Calculated properties

At the optB86b-vdW level, a neutral Ni-on-Pt antisite in FeCoPtNi in P4/mmm (32-atom cell) shows a N(E) within ~0.4 eV of E$_F$ of 0.886 states/eV per atom, a spin polarisation of the electronic states near the Fermi level of -43.33 %, a net μ$_{spin}$ per cell of 43.14 μB and a highest spin magnetic moment among all atomic sites of 2.842 μB.
According to PBEsol, a neutral Si vacancy (8-fold site) in Sr5Si3 in I4/mcm (32-atom cell) has a N(E) within ~0.4 eV of E$_F$ of 0.486 states/eV per atom.
According to PBE, V substituting for Ta in a sheet of TaWSe4 (1 in 6) has a N(E) within ~0.4 eV of E$_F$ of 0.463 states/eV per atom, a spin polarisation of the electronic states near the Fermi level of -1.31 %, a net μ$_{spin}$ per cell of 0.390 μB and a highest spin magnetic moment among all atomic sites of 0.631 μB.
According to PBE, Ca$_3$Mg$_8$Sr in #156 (remark: doubtful) has a N(E) within ~0.4 eV of E$_F$ of 0.729 states/eV per atom.
At the PBEsol level, germanium incorporated on the aluminum sublattice in MAX-phase AlNTi$_2$ (1 in 8) shows a N(E) within ~0.4 eV of E$_F$ of 0.435 states/eV per atom.
According to r2SCAN+rVV10, eta-TiNi3 in P63/mmc has a N(E) within ~0.4 eV of E$_F$ of 0.297 states/eV per atom.
According to PBEsol, mercury incorporated on the aluminum sublattice (site 3 of 3) in D023 Al$_3$Zr in #139 (16.7% Hg) has a N(E) within ~0.4 eV of E$_F$ of 0.336 states/eV per atom.
According to PBE, a neutral O interstitial in beta-ZrSi in Cmcm (24-atom cell) has a N(E) within ~0.4 eV of E$_F$ of 0.362 states/eV per atom.